Calculated properties

compound  space group  theory  formation energy per atom [eV atom⁻¹]
Ba4Ga3Si  Pmm2, no. 25  r2SCAN  -0.47